Simulation summary

Compound	System	Functional	Iodine–hydrogen bond length in the adsorbate [Å]
HI adsorbed on Co/Si-terminated CoSi(100) precovered with 6.0 I per nm²	1.17 nm² cell	rev-vdW-DF2	1.66